Relaxed structures from a DFT study of these cases:
- a Ga vacancy with added H near the interface of Al2SiO5 on GaN(0001)
- a Ga vacancy near the interface of Al2SiO5 on GaN(0001)

They can include metastable forms and reference structures, such as a clean host or a free molecule. Learned potentials proposed many of the starting structures, and made any amorphous part.

A periodic cell (Al30Ga74H5N75O76Si15, charge +1, net moment 1 μB), relaxed in r2SCAN:
275
Lattice="11.4785 0 0 -0.4415 11.47 0 0.5053 -0.5656 23.5528" pbc="T T T"
N 3.611 0.921 0.04
N 0.495 1.666 0.086
N 2.722 3.962 0.088
N 8.105 5.542 0.068
N 10.303 7.838 0.056
N 7.26 8.612 0.051
N 1.01 10.127 0.058
N 9.404 10.872 0.087
Ga 8.477 0.705 0.543
Ga 5.406 1.496 0.506
Ga 7.594 3.74 0.59
Ga 4.538 4.509 0.575
Ga 1.433 5.292 0.629
Ga 9.898 6.006 0.62
Ga 6.73 6.825 0.626
Ga 3.653 7.526 0.557
Ga 5.866 9.826 0.591
Ga 2.832 10.552 0.619
Ga 2.274 2.192 0.707
Ga 10.73 3.002 0.703
Ga 0.6 8.323 0.669
Ga 8.966 9.077 0.733
Ga -0.308 11.376 0.742
N 8.489 0.682 2.511
N 5.419 1.448 2.488
N 7.616 3.74 2.54
N 4.536 4.493 2.545
N 3.637 7.553 2.54
N 5.866 9.881 2.546
N 2.318 2.187 2.63
N 10.713 2.978 2.632
N 1.442 5.288 2.578
N 9.854 6.036 2.573
N 6.764 6.814 2.572
N 0.584 8.325 2.601
N 8.979 9.099 2.646
N 2.78 10.61 2.578
N -0.322 11.375 2.657
Ga 6.73 0.186 3.196
Ga 3.669 0.918 3.217
Ga 8.927 2.464 3.206
Ga 5.85 3.228 3.185
Ga 2.771 3.997 3.197
Ga 11.164 4.77 3.242
Ga 8.076 5.529 3.197
Ga 4.99 6.289 3.151
Ga 1.903 7.051 3.241
Ga 7.187 8.597 3.216
Ga 4.102 9.328 3.198
Ga 0.555 1.696 3.276
Ga 10.297 7.811 3.254
Ga 1.024 10.105 3.259
Ga 9.374 10.893 3.254
N 8.086 5.521 5.141
N 5.019 6.299 5.095
N 6.729 0.187 5.161
N 3.653 0.916 5.183
N 0.559 1.695 5.22
N 8.933 2.462 5.166
N 5.841 3.24 5.154
N 2.76 3.992 5.159
N 11.162 4.758 5.186
N 1.895 7.046 5.189
N 10.295 7.825 5.205
N 7.194 8.617 5.156
N 4.097 9.321 5.173
N 1.01 10.108 5.212
N 9.386 10.898 5.2
Ga 4.526 4.562 5.731
Ga 11.598 -0.093 5.849
Ga 8.492 0.686 5.824
Ga 5.407 1.462 5.807
Ga 2.335 2.207 5.818
Ga 10.702 2.976 5.807
Ga 7.613 3.755 5.783
Ga 1.445 5.265 5.821
Ga 9.838 6.036 5.812
Ga 6.77 6.82 5.797
Ga 3.693 7.508 5.766
Ga 8.954 9.103 5.825
Ga 5.857 9.86 5.805
Ga 2.783 10.592 5.839
Ga 0.586 8.323 5.853
N 4.382 4.728 7.697
N 6.883 6.871 7.68
N 3.676 7.279 7.726
N 11.599 -0.095 7.819
N 8.486 0.688 7.792
N 5.379 1.526 7.773
N 2.324 2.19 7.797
N 10.694 2.971 7.767
N 7.59 3.769 7.754
N 1.412 5.256 7.782
N 9.871 6.035 7.767
N 0.61 8.325 7.825
N 8.991 9.129 7.786
N 5.845 9.867 7.772
N 2.801 10.525 7.818
H 5.431 6.397 8.191
Ga 5.782 3.371 8.346
Ga 8.066 5.582 8.313
Ga 6.702 0.202 8.392
Ga 3.648 0.886 8.406
Ga 0.531 1.695 8.408
Ga 8.925 2.484 8.377
Ga 2.721 4.001 8.408
Ga 11.149 4.748 8.393
N 4.427 6.107 8.358
Ga 10.296 7.826 8.393
Ga 7.206 8.582 8.362
Ga 4.139 9.188 8.427
Ga 1.901 7.006 8.451
Ga 1.005 10.115 8.485
Ga 9.378 10.888 8.451
N 5.78 3.303 10.306
N 8.067 5.554 10.288
N 7.163 8.589 10.329
N 6.696 0.211 10.375
N 3.618 0.899 10.389
N 0.496 1.703 10.385
N 8.951 2.506 10.358
N 2.755 4.008 10.376
N 11.189 4.773 10.37
N 1.99 7.053 10.428
N 10.324 7.815 10.36
N 4.11 9.255 10.385
N 9.318 10.881 10.449
N 0.956 10.153 10.509
Ga 7.582 3.779 10.794
Ga 5.361 1.484 10.917
Ga 2.277 2.201 10.896
Ga 9.841 6.043 10.886
Ga 8.453 0.737 10.976
Ga 10.706 3.02 11.01
Ga 1.466 5.294 11.008
O 5.026 6.273 11.03
Ga 6.818 6.832 10.955
Ga 0.608 8.31 10.989
Ga 8.937 9.047 11.037
Ga 5.855 9.87 10.961
Ga 11.49 -0.043 11.101
Ga 4.476 4.481 11.096
Ga 2.789 10.565 11.058
Ga 3.679 7.592 11.25
H 8.941 8.72 12.537
O 7.446 3.811 12.676
O 8.242 1.137 12.85
O 5.361 1.758 12.818
O 2.175 2.116 12.765
O 9.74 5.648 12.755
O 7.029 6.615 12.841
O 0.959 8.044 12.818
O 5.824 9.784 12.797
O 3.115 10.226 12.816
O 11.088 3.238 12.939
O 4.082 4.139 12.928
O 1.307 5.485 12.938
O 11.005 0.511 12.959
O 3.855 7.292 13.244
Al 6.981 2.256 13.4
Al 8.083 5.291 13.392
Al 11.203 4.922 13.487
Al 0.588 1.855 13.575
Al 3.765 2.099 13.644
Al 2.219 6.736 13.921
Al 5.671 7.12 13.908
Al 9.468 0.424 13.956
O 8.161 10.317 14.036
Si 0.375 8.711 14.19
Si 6.523 9.987 14.198
O 0.966 10.209 14.243
Si 2.608 10.611 14.284
Si 4.214 4.668 14.463
O 10.3 8.461 14.473
O 3.292 0.703 14.562
O 5.495 5.582 14.739
O 6.777 8.4 14.737
Al 8.69 8.87 14.931
O 8.445 5 15.042
O 7.093 2.479 15.067
O 4.023 3.159 15.13
O 2.953 5.5 15.149
O 11.116 5.308 15.249
O 1.131 7.578 15.164
O 0.727 1.835 15.27
O 5.925 10.965 15.292
O 9.608 0.892 15.579
O 3.194 9.887 15.611
Si 9.674 4.905 16.016
Al 1.075 0.773 16.547
Al 0.085 6.813 16.538
O 8.796 9.387 16.519
Si 6.625 2.53 16.559
O 10.03 3.44 16.669
O 5.263 1.639 16.81
Al 3.553 2.451 16.822
O 0.686 10.535 16.762
Al 6.152 -0.057 16.953
O 1.891 3.521 16.951
Al 2.84 5.104 17.028
O 9.725 6.224 17.002
O 2.725 0.909 17.233
Al 9.448 1.493 17.169
Al 2.825 10.583 17.186
O 6.733 3.927 17.283
Al 0.244 3.251 17.429
O 1.496 6.206 17.436
O 7.548 1.379 17.451
O 11.247 8.168 17.586
O 4.089 3.935 17.75
O 3.918 6.631 17.686
O 11.354 1.442 17.827
O 6.768 6.832 17.792
O 6.706 10.13 17.926
Si 0.481 9.506 17.994
Si 8.314 9.737 17.982
O 4.385 10.816 18.039
O 2.125 9.148 18.183
Al 8.477 6.734 18.328
O 9.415 -0.206 18.371
Si 5.346 6.912 18.532
Al 2.434 7.39 18.455
Al 5.623 4.111 18.631
O 11.309 4.108 18.886
O 8.586 8.433 18.888
O 9.176 2.489 18.991
O 8.831 5.233 19.245
Al 5.439 10.021 19.234
O 11.379 10.336 19.217
Al 10.861 0.268 19.264
O 4.94 8.31 19.257
Al 7.573 1.723 19.417
Si 9.811 4.001 19.477
O 6.242 2.821 19.639
O 5.404 5.607 19.56
O 7.043 0.144 20.047
O 2.085 6.971 20.05
O 10.728 0.948 20.931
O 10.206 3.677 21.091
O 5.347 10.007 21.081
O 1.786 -0.373 21.343
O 7.833 2.112 21.256
O 1.468 2.566 21.307
O 2.343 4.736 21.305
O 9.387 7.29 21.301
O 6.366 7.515 21.343
O 8.035 9.852 21.318
O 4.666 2.683 21.407
O 0.247 5.99 21.434
O 0.244 8.637 21.449
O 2.937 9.022 21.382
Si 6.307 2.976 21.51
O 6.75 4.519 21.488
Al 5.696 5.89 21.53
Si 2.454 6.364 21.492
O 4.079 6.681 21.504
Si 6.75 10.787 21.5
Al 0.492 4.22 21.581
Al 4.614 8.436 21.581
Al 9.534 2.121 21.691
Al 7.946 8.142 21.712
Al 0.89 0.998 21.79
Al 3.091 3.223 21.795
Si 10.88 7.299 21.848
Si 1.53 9.58 21.837
H 4.056 0.344 22.573
H 8.554 4.989 22.6
H 9.917 10.235 22.621
N 7.199 -0.338 23.257
N 6.368 2.682 23.388
N 2.328 6.519 23.364
N 9.499 1.927 23.519
N 11.698 4.153 23.501
N 5.501 5.716 23.532
N 4.647 8.735 23.517

A periodic cell (Al30Ga74H5N75O76Si15, charge +4), relaxed in r2SCAN:
275
Lattice="11.4785 0 0 -0.4415 11.47 0 0.5053 -0.5656 23.5528" pbc="T T T"
N 3.616 0.926 0.036
N 5 6.279 0.009
N 0.499 1.667 0.093
N 2.726 3.959 0.09
N 8.112 5.541 0.076
N 10.306 7.839 0.065
N 7.268 8.608 0.051
N 1.007 10.129 0.063
N 9.407 10.871 0.095
Ga 8.483 0.706 0.531
Ga 5.411 1.493 0.493
Ga 3.654 7.524 0.536
Ga 7.599 3.737 0.58
Ga 4.542 4.495 0.557
Ga 1.438 5.286 0.615
Ga 9.906 6.005 0.611
Ga 6.74 6.825 0.611
Ga 5.882 9.831 0.562
Ga 2.828 10.561 0.586
Ga 2.277 2.191 0.698
Ga 10.734 3.002 0.696
Ga 0.6 8.329 0.66
Ga 8.97 9.076 0.726
Ga -0.307 11.379 0.735
N 8.501 0.682 2.513
N 5.425 1.441 2.487
N 7.627 3.736 2.543
N 4.541 4.471 2.542
N 5.89 9.887 2.536
N 2.321 2.189 2.631
N 10.722 2.977 2.637
N 1.448 5.281 2.582
N 9.865 6.035 2.582
N 6.778 6.808 2.582
N 3.649 7.556 2.596
N 0.581 8.333 2.609
N 2.773 10.629 2.566
N 8.981 9.097 2.655
N -0.319 11.375 2.663
Ga 5.014 6.246 3.094
Ga 4.119 9.381 3.113
Ga 6.745 0.194 3.178
Ga 3.675 0.932 3.201
Ga 8.939 2.461 3.19
Ga 5.864 3.215 3.172
Ga 2.778 3.992 3.186
Ga 11.17 4.762 3.23
Ga 8.093 5.515 3.179
Ga 1.876 7.044 3.189
Ga 10.296 7.811 3.242
Ga 7.193 8.595 3.194
Ga 1.026 10.113 3.243
Ga 9.379 10.894 3.24
Ga 0.561 1.694 3.264
N 5.863 3.223 5.14
N 5.021 6.258 5.099
N 4.112 9.384 5.135
N 6.746 0.186 5.157
N 3.66 0.932 5.184
N 0.565 1.687 5.221
N 8.949 2.457 5.162
N 2.761 3.993 5.157
N 11.177 4.759 5.192
N 8.097 5.512 5.151
N 1.899 7.055 5.206
N 10.305 7.823 5.215
N 7.19 8.598 5.169
N 1.014 10.108 5.217
N 9.389 10.887 5.202
Ga 3.707 7.565 5.348
Ga 6.772 6.794 5.713
Ga 11.596 -0.092 5.84
Ga 8.506 0.686 5.808
Ga 5.421 1.457 5.799
Ga 2.332 2.213 5.811
Ga 10.713 2.969 5.789
Ga 7.622 3.731 5.77
Ga 4.531 4.494 5.781
Ga 1.461 5.256 5.801
Ga 9.854 6.029 5.792
Ga 0.587 8.336 5.84
Ga 8.958 9.1 5.802
Ga 5.875 9.877 5.773
Ga 2.772 10.626 5.807
N 4.485 4.477 7.691
N 6.851 6.811 7.683
N 4.022 7.499 7.654
N 11.581 -0.113 7.822
N 8.508 0.676 7.787
N 5.404 1.455 7.777
N 2.295 2.202 7.798
N 10.703 2.956 7.758
N 7.618 3.73 7.75
N 1.43 5.252 7.783
N 9.872 6.032 7.763
N 0.597 8.339 7.837
N 8.941 9.095 7.781
N 5.861 9.88 7.762
N 2.747 10.606 7.808
H 5.977 6.395 7.996
Ga 5.81 3.298 8.349
Ga 8.113 5.5 8.323
N 3.861 6.619 8.344
Ga 6.749 0.222 8.404
Ga 3.636 0.965 8.408
Ga 0.528 1.683 8.411
Ga 8.948 2.462 8.38
Ga 2.796 3.997 8.396
Ga 11.139 4.706 8.39
Ga 10.245 7.827 8.403
Ga 7.176 8.59 8.389
Ga 4.163 9.605 8.532
Ga 0.98 10.137 8.517
Ga 9.368 10.868 8.453
Ga 1.559 6.925 8.617
N 5.795 3.271 10.318
N 8.054 5.54 10.276
N 7.129 8.568 10.328
N 6.697 0.195 10.384
N 3.612 0.905 10.393
N 0.494 1.702 10.382
N 8.958 2.492 10.358
N 2.755 4.018 10.373
N 11.186 4.773 10.36
N 10.308 7.808 10.36
N 4.087 9.295 10.403
N 9.304 10.862 10.445
N 1.941 7.062 10.476
N 0.934 10.161 10.527
Ga 7.585 3.755 10.811
O 4.969 6.284 10.796
Ga 5.362 1.473 10.94
Ga 2.272 2.213 10.903
Ga 9.828 6.032 10.903
Ga 8.456 0.73 10.998
Ga 10.706 3.014 11.022
Ga 6.789 6.804 10.95
Ga 8.912 9.037 11.049
Ga 5.861 9.872 11.012
Ga 11.464 -0.03 11.113
Ga 4.49 4.459 11.088
Ga 1.458 5.256 11.062
Ga 0.559 8.339 11.056
Ga 2.749 10.601 11.114
Ga 3.662 7.609 11.268
H 8.912 8.689 12.535
O 7.447 3.789 12.679
O 9.711 5.629 12.749
O 5.353 1.745 12.825
O 2.182 2.115 12.761
O 6.957 6.568 12.808
O 0.929 8.026 12.837
O 5.814 9.735 12.823
O 3.095 10.154 12.827
O 10.997 0.508 12.94
O 8.235 1.113 12.853
O 11.09 3.232 12.923
O 4.104 4.195 12.905
O 1.283 5.471 12.947
O 3.848 7.259 13.185
Al 6.977 2.237 13.42
Al 8.053 5.273 13.411
Al 11.173 4.911 13.514
Al 0.589 1.848 13.579
Al 3.76 2.055 13.668
Al 2.205 6.712 13.946
Al 5.669 7.116 13.941
Al 9.464 0.407 13.975
O 8.162 10.292 14.041
Si 0.35 8.692 14.22
Si 6.526 9.969 14.223
O 0.942 10.189 14.238
Si 2.587 10.565 14.301
O 3.284 0.654 14.542
Si 4.216 4.663 14.462
O 10.273 8.438 14.465
O 6.782 8.375 14.749
O 5.491 5.582 14.76
Al 8.689 8.862 14.982
O 7.099 2.482 15.074
O 4.011 3.149 15.106
O 8.441 5.005 15.05
O 2.955 5.5 15.141
O 1.119 7.561 15.173
O 0.74 1.819 15.26
O 11.101 5.302 15.256
O 5.92 10.955 15.298
O 9.611 0.898 15.582
O 3.18 9.845 15.617
Si 9.663 4.903 16.039
Al 1.075 0.781 16.562
Si 6.633 2.534 16.571
Al 11.553 6.805 16.575
O 8.803 9.406 16.551
O 10.034 3.442 16.69
O 5.266 1.645 16.805
Al 3.557 2.454 16.839
O 0.685 10.538 16.761
Al 6.156 -0.053 16.967
O 1.891 3.522 16.963
Al 2.843 5.107 17.048
O 9.72 6.227 17.016
O 2.734 0.908 17.22
Al 9.455 1.496 17.181
Al 2.823 10.577 17.191
O 6.747 3.933 17.286
O 1.497 6.206 17.447
O 7.552 1.381 17.456
Al 0.248 3.263 17.472
O 11.239 8.178 17.589
O 4.104 3.944 17.739
O 3.92 6.638 17.686
O 11.357 1.451 17.837
O 6.762 6.843 17.805
O 6.703 10.132 17.941
Si 0.478 9.513 18
Si 8.312 9.748 18.015
O 4.383 10.815 18.036
O 2.12 9.153 18.189
Al 8.469 6.741 18.349
O 9.412 -0.193 18.391
Si 5.34 6.919 18.543
Al 2.439 7.4 18.458
Al 5.636 4.121 18.632
O 11.31 4.125 18.921
O 8.579 8.438 18.917
O 9.18 2.495 19.01
Al 5.428 10.024 19.243
O 11.382 10.345 19.223
Al 10.862 0.274 19.278
O 8.819 5.238 19.259
O 4.925 8.31 19.286
Al 7.578 1.724 19.423
Si 9.802 4.011 19.496
O 6.249 2.831 19.646
O 5.397 5.611 19.571
O 7.043 0.148 20.055
O 2.101 6.979 20.052
O 10.73 0.952 20.944
O 10.202 3.692 21.112
O 5.35 10.009 21.094
O 7.833 2.111 21.267
O 1.47 2.568 21.312
O 2.351 4.733 21.313
O 9.396 7.267 21.311
O 8.043 9.852 21.33
O 1.794 -0.367 21.351
O 4.673 2.667 21.419
O 6.366 7.512 21.355
O 2.939 9.021 21.404
Si 6.31 2.974 21.503
O 6.744 4.519 21.51
Al 5.69 5.888 21.519
O 0.296 6.007 21.462
Si 2.438 6.362 21.494
O 4.072 6.676 21.538
O 0.239 8.647 21.455
Si 6.756 10.787 21.498
Al 0.499 4.218 21.57
Al 4.617 8.43 21.566
Al 9.536 2.126 21.691
Al 7.955 8.136 21.696
Al 0.893 1.001 21.79
Al 3.097 3.217 21.787
Si 1.529 9.585 21.834
Si 10.889 7.303 21.851
H 4.062 0.361 22.567
H 8.564 4.987 22.607
H 9.921 10.232 22.628
N 7.206 -0.342 23.264
N 6.375 2.678 23.397
N 2.331 6.516 23.391
N 9.503 1.928 23.525
N 11.702 4.153 23.505
N 4.652 8.735 23.534

A periodic cell (Al30Ga74H5N75O76Si15, charge +3, net moment 1 μB), relaxed in r2SCAN:
275
Lattice="11.4785 0 0 -0.4415 11.47 0 0.5053 -0.5656 23.5528" pbc="T T T"
N 3.607 0.926 0.046
N 0.495 1.665 0.1
N 2.721 3.963 0.099
N 8.101 5.541 0.086
N 10.296 7.837 0.071
N 7.255 8.603 0.065
N 1.003 10.129 0.066
N 9.4 10.865 0.103
Ga 8.476 0.7 0.539
Ga 5.405 1.491 0.498
Ga 3.642 7.53 0.541
Ga 7.596 3.734 0.584
Ga 4.536 4.505 0.571
Ga 1.434 5.293 0.631
Ga 9.898 6.004 0.621
Ga 6.722 6.82 0.631
Ga 5.864 9.823 0.585
Ga 2.824 10.557 0.607
Ga 2.272 2.196 0.711
Ga 10.731 3.001 0.705
Ga 0.594 8.326 0.668
Ga 8.957 9.071 0.741
Ga -0.313 11.376 0.745
N 8.491 0.674 2.518
N 5.42 1.439 2.49
N 7.626 3.728 2.545
N 3.62 7.567 2.538
N 2.319 2.198 2.645
N 10.72 2.978 2.644
N 4.54 4.487 2.558
N 1.448 5.289 2.595
N 9.852 6.031 2.588
N 6.75 6.799 2.598
N 0.569 8.332 2.607
N 5.866 9.872 2.555
N 2.767 10.624 2.575
N 8.961 9.09 2.667
N -0.331 11.378 2.67
Ga 4.954 6.294 3.127
Ga 6.733 0.179 3.186
Ga 3.668 0.925 3.208
Ga 8.939 2.452 3.195
Ga 5.861 3.216 3.164
Ga 2.779 4.003 3.201
Ga 11.17 4.768 3.24
Ga 8.077 5.513 3.182
Ga 1.889 7.063 3.231
Ga 10.29 7.809 3.249
Ga 7.172 8.583 3.218
Ga 4.089 9.346 3.175
Ga 0.56 1.694 3.277
Ga 1.018 10.11 3.253
Ga 9.37 10.884 3.253
N 5.873 3.218 5.14
N 4.936 6.32 5.094
N 4.078 9.37 5.147
N 6.74 0.17 5.162
N 3.657 0.94 5.182
N 0.578 1.695 5.234
N 8.962 2.438 5.165
N 2.794 4.013 5.197
N 11.178 4.761 5.199
N 8.078 5.499 5.155
N 1.867 7.072 5.184
N 10.277 7.819 5.21
N 7.158 8.561 5.204
N 0.999 10.117 5.214
N 9.378 10.868 5.213
Ga 4.583 4.545 5.703
Ga 6.699 6.744 5.692
Ga 11.588 -0.091 5.845
Ga 8.499 0.669 5.818
Ga 5.419 1.443 5.79
Ga 2.351 2.229 5.821
Ga 10.723 2.974 5.8
Ga 7.642 3.709 5.77
Ga 1.465 5.291 5.811
Ga 9.84 6.029 5.792
Ga 3.633 7.593 5.757
Ga 0.559 8.341 5.848
Ga 8.928 9.076 5.817
Ga 5.833 9.857 5.792
Ga 2.761 10.631 5.826
N 7.673 3.671 7.748
N 4.801 4.713 7.702
N 6.551 6.516 7.686
N 3.53 7.699 7.701
N 11.561 -0.082 7.822
N 8.501 0.653 7.791
N 5.412 1.454 7.766
N 2.382 2.297 7.808
N 10.743 2.984 7.764
N 1.487 5.317 7.784
N 9.839 6.024 7.76
N 0.538 8.362 7.828
N 8.866 9.027 7.791
N 5.815 9.845 7.766
N 2.728 10.657 7.812
H 4.232 7.028 8.089
Ga 8.098 5.447 8.328
N 5.377 5.915 8.273
Ga 6.732 0.158 8.398
Ga 3.647 0.952 8.416
Ga 0.572 1.717 8.402
Ga 9.006 2.425 8.386
Ga 5.912 3.213 8.367
Ga 2.854 4.112 8.407
Ga 11.198 4.76 8.382
Ga 1.875 7.1 8.444
Ga 10.256 7.814 8.403
Ga 7.069 8.502 8.373
Ga 4.049 9.384 8.438
Ga 9.345 10.829 8.446
Ga 0.969 10.148 8.485
N 5.811 3.26 10.321
N 8.053 5.527 10.274
N 7.103 8.525 10.305
N 6.707 0.186 10.376
N 3.623 0.918 10.395
N 0.518 1.706 10.371
N 8.983 2.479 10.361
N 2.794 4.045 10.364
N 11.203 4.779 10.352
N 1.98 7.081 10.418
N 10.302 7.804 10.36
N 4.08 9.303 10.392
N 9.306 10.843 10.44
N 0.938 10.165 10.505
Ga 7.611 3.739 10.818
Ga 5.373 1.452 10.946
Ga 2.292 2.231 10.89
Ga 9.836 6.031 10.89
Ga 8.463 0.713 10.99
Ga 10.733 3.02 11.008
Ga 1.476 5.318 11.001
O 4.956 6.274 10.966
Ga 6.768 6.775 10.956
Ga 0.584 8.322 10.993
Ga 8.895 9.012 11.026
Ga 5.833 9.856 10.971
Ga 11.476 -0.039 11.087
Ga 4.512 4.457 11.122
Ga 2.761 10.595 11.082
Ga 3.651 7.635 11.269
H 8.839 8.673 12.517
O 2.191 2.128 12.749
O 7.456 3.786 12.681
O 9.726 5.622 12.739
O 8.246 1.117 12.846
O 5.368 1.735 12.829
O 6.986 6.568 12.822
O 0.936 8.04 12.801
O 5.831 9.752 12.795
O 3.098 10.197 12.817
O 11.006 0.511 12.924
O 11.105 3.234 12.914
O 4.111 4.135 12.931
O 1.308 5.484 12.917
O 3.847 7.287 13.223
Al 6.988 2.232 13.42
Al 8.073 5.272 13.407
Al 11.203 4.916 13.487
Al 0.601 1.847 13.563
Al 3.768 2.079 13.659
Al 2.219 6.718 13.933
Al 5.667 7.115 13.925
Al 9.478 0.408 13.961
O 8.169 10.3 14.029
Si 0.358 8.697 14.182
Si 6.53 9.975 14.199
O 0.948 10.194 14.235
Si 2.59 10.589 14.289
O 10.28 8.444 14.438
O 3.277 0.681 14.544
Si 4.219 4.656 14.475
O 6.782 8.383 14.731
O 5.491 5.582 14.753
O 8.451 4.994 15.048
Al 8.692 8.862 14.95
O 7.104 2.481 15.076
O 4.021 3.146 15.129
O 2.951 5.49 15.141
O 1.12 7.565 15.148
O 0.74 1.815 15.247
O 11.114 5.301 15.236
O 5.929 10.957 15.284
O 9.615 0.897 15.572
O 3.186 9.868 15.607
Si 9.682 4.899 16.025
Al 0.083 6.812 16.548
O 8.802 9.395 16.527
Al 1.083 0.785 16.552
Si 6.638 2.529 16.572
O 10.046 3.443 16.689
O 5.273 1.637 16.81
Al 3.564 2.449 16.84
O 0.697 10.544 16.76
Al 6.157 -0.062 16.953
O 1.889 3.518 16.964
Al 2.84 5.101 17.043
O 9.733 6.223 17.003
O 2.737 0.91 17.227
Al 9.46 1.486 17.173
Al 2.824 10.579 17.184
O 6.742 3.929 17.29
O 1.497 6.207 17.435
O 7.561 1.38 17.456
Al 0.249 3.261 17.478
O 11.243 8.181 17.567
O 4.098 3.937 17.75
O 3.92 6.629 17.686
O 11.361 1.447 17.833
O 6.768 6.835 17.798
O 6.711 10.13 17.929
Si 0.484 9.512 17.99
Si 8.319 9.741 17.992
O 4.388 10.809 18.03
O 2.125 9.147 18.181
Al 8.478 6.736 18.335
O 9.424 -0.202 18.373
Si 5.345 6.912 18.537
Al 2.439 7.394 18.456
Al 5.631 4.114 18.637
O 11.315 4.116 18.931
O 8.591 8.435 18.896
O 9.181 2.493 19.012
Al 5.436 10.017 19.233
O 11.386 10.337 19.218
Al 10.867 0.267 19.274
O 8.829 5.238 19.253
O 4.933 8.307 19.269
Al 7.579 1.723 19.425
Si 9.805 4.006 19.5
O 6.245 2.822 19.648
O 5.402 5.608 19.568
O 2.086 6.971 20.048
O 7.057 0.141 20.054
O 10.728 0.947 20.941
O 10.196 3.687 21.117
O 5.346 10.009 21.083
O 7.829 2.11 21.271
O 1.466 2.567 21.321
O 2.342 4.734 21.314
O 9.384 7.271 21.317
O 8.038 9.843 21.336
O 1.785 -0.371 21.354
O 4.667 2.679 21.421
O 6.359 7.513 21.356
O 2.929 9.017 21.395
Si 6.306 2.976 21.51
O 6.745 4.519 21.505
Al 5.687 5.888 21.527
O 0.271 6.001 21.458
Si 2.437 6.364 21.493
O 4.068 6.678 21.523
O 0.231 8.644 21.461
Si 6.752 10.781 21.502
Al 0.492 4.219 21.58
Al 4.61 8.435 21.573
Al 9.532 2.12 21.694
Al 7.943 8.132 21.717
Al 0.888 0.999 21.797
Al 3.091 3.222 21.798
Si 1.523 9.581 21.84
Si 10.877 7.3 21.858
H 4.048 0.356 22.579
H 8.549 4.992 22.617
H 9.916 10.221 22.637
N 7.199 -0.345 23.267
N 6.368 2.68 23.402
N 2.321 6.519 23.378
N 9.5 1.922 23.528
N 11.698 4.154 23.514
N 4.644 8.74 23.522
N 5.495 5.715 23.55
